Computed values

Within r2SCAN, ScSn5 (Cmmm) is found to have a mean Bader basin volume (Sc) of 13.4 Å³ and a mean Bader basin volume (Sn) of 28.1 Å³.
La5Te5S (C2/m) was studied in r2SCAN+rVV10, where its field gradient Vzz (S) equals 1.97 ×10²¹ V/m², its field gradient's asymmetry (S) equals 0.12, its quadrupole coupling size (S) equals 3.31 MHz and its highest NQR line (S) equals 1.66 MHz.
monoclinic KPb2NpCl8 (P2/m) was studied in r2SCAN+rVV10, where its nearest neighbours (Np–Cl) equals 2.74 Å, its nearest neighbours (Pb–Cl) equals 2.81 Å and its nearest neighbours (K–Cl) equals 3.02 Å.
Within r2SCAN, tetragonal Ni12ZnSb3 (P4/mmm) is found to have a volume of 12.2 Å³ per atom.
Within r2SCAN+rVV10, Sr2CoN (P4/mmm) (remark: metallic, and in good metals electrons carry most of the heat) is found to have a bulk over shear modulus of 2.03, a longitudinal sound speed of 4.73 km/s, a transverse sound speed of 2.58 km/s, a mean sound speed of 2.87 km/s, a Debye temperature of 293 K and a minimum lattice thermal conductivity of 0.64 W/(m K).
Within r2SCAN, tetragonal Hf10FeSb5 (I422) is found to have a mean Bader charge (Hf) of 0.98 e, a mean Bader charge (Fe) of -1.31 e and a mean Bader charge (Sb) of -1.69 e.
Within r2SCAN, triclinic Ba2B10O17 (P-1) is found to have an electrons per atom (filled shells, Ba 5p) of 5.9, a band centre from the valence band top (filled shells, Ba 5p) of -10.17 eV, an electrons per atom (filled shells, B 2p) of 1.1, a band centre from the valence band top (filled shells, B 2p) of -5.35 eV, an electrons per atom (filled shells, O 2p) of 5.0 and a band centre from the valence band top (filled shells, O 2p) of -3.17 eV.
Within r2SCAN, tetragonal CoGaAlS4 (P4_122) is found to have a quadrupole coupling size (Ga) of 6.00 MHz, a highest NQR line (Ga) of 3.43 MHz, a field gradient Vzz (Al) of -0.166 ×10²¹ V/m², a field gradient's asymmetry (Al) of 0.38, a quadrupole coupling size (Al) of 0.589 MHz and a highest NQR line (Al) of 0.172 MHz.